DFT results

zinc-blende boron nitride, O_N-S_N, Cs-symmetric defect, net charge 0; PBEsol at r²SCAN's lattice; mean distance from O to 2 B neighbours (for the defect's O): 1.462 Å